Formula	Symmetry	Method	Result
KLiSnN2	P-4m2	HSE06@PBE	calculated band gap 1.54 eV
HfTiO4	P21/c	PBEsol+U	energy relative to the P4/mmm structure -129.6 meV/atom